Calculated properties

LDA gives Rb2NbBr4I2 [I4/mmm, No. 139] (remark: doubtful: it includes the strain energy of another functional's geometry) a formation energy of -1.5 eV/atom.
r2SCAN predicts that Ba2SrMgTe4 [P2/m, No. 10] has a formation energy of -1.7 eV/atom.
PET-OMat-S (machine-learned potential) predicts that SnNbMoS6 [P3m1] (remark: doubtful: it includes the strain energy of another functional's geometry) has a formation energy of -0.6 eV/atom.
SevenNet-0 (machine-learned potential) predicts that NiCu2Al3 [P4/mmm, No. 123] (remark: doubtful: it relaxed to a cell whose proportions differ from the given one's by over 8%) has a formation energy of -0.4 eV/atom.
PBEsol+D3 gives In2Ga3Al3P8 [P3m1] (remark: doubtful: it includes the strain energy of another functional's geometry) a formation energy of -0.4 eV/atom.
LAK gives CaRuO4 [I41/a] (remark: not the ground state; doubtful: it includes the strain energy of another functional's geometry) a formation energy of -2.0 eV/atom.
HSE06 gives AuIn [P21/m, No. 11] a formation energy of -0.2 eV/atom. As measured, AuIn (phase not stated) has a formation enthalpy of -10.8 kcal/mol (298.15 K).
rSCAN gives Au8In [I4/mmm] (remark: doubtful: it includes the strain energy of another functional's geometry) a formation energy of -0.1 eV/atom.
r²SCAN+rVV10 gives Hf2FeSi [I-4m2, No. 119] (remark: doubtful: it includes the strain energy of another functional's geometry) a formation energy of -0.5 eV/atom.
r²SCAN-L gives FePt6Au [P4/mmm, No. 123] (remark: doubtful: it includes the strain energy of another functional's geometry) a formation energy of -0.1 eV/atom.
LDA gives TiGaBr6 [R-3, No. 148] (remark: doubtful: it includes the strain energy of another functional's geometry) a formation energy of -1.3 eV/atom.
PBEsol gives PbCu3InS4 [Ama2] a formation energy of -0.4 eV/atom.
PET-OMat-S (machine-learned potential) predicts that EuPt [Cmcm, No. 63] has a formation energy of -1.0 eV/atom.
r²SCAN+rVV10 predicts that Cs2Ag2NiPdSe4 [Pmm2] has a formation energy of -0.4 eV/atom.
PET-MAD-S 1.6 (machine-learned potential) predicts that Pb2Mg2SnSe5 [R3m, No. 160] has a formation energy of -0.9 eV/atom.
LDA gives PbClI [P4/nmm] (remark: doubtful: it includes the strain energy of another functional's geometry) a formation energy of -1.1 eV/atom.
PBEsol gives SrAu2B2 [Fddd, No. 70] a formation energy of 0.1 eV/atom.
OFR2 gives Y4O3 [I4/mmm] a formation energy of -2.5 eV/atom.
r2SCAN gives AuCoS2 [P63/mmc, No. 194] a formation energy of -0.5 eV/atom.
MS1 gives VGaGe [P3112, No. 151] (remark: doubtful: it includes the strain energy of another functional's geometry) a formation energy of -0.2 eV/atom.
LDA gives Zr2VS4Te2 [Cm, No. 8] (remark: doubtful: it includes the strain energy of another functional's geometry) a formation energy of -1.1 eV/atom.
MS-B86bl gives ScCrO4 [Cmcm, No. 63] (remark: doubtful: it includes the strain energy of another functional's geometry) a formation energy of -2.3 eV/atom.
r²SCAN+D3(BJ) predicts that Ca4ZnCu5In2 [Amm2, No. 38] (remark: doubtful: it includes the strain energy of another functional's geometry) has a formation energy of -0.2 eV/atom.
SevenNet-0 (machine-learned potential) predicts that CuZnAs [P63mc, No. 186] has a formation energy of 0.0 eV/atom.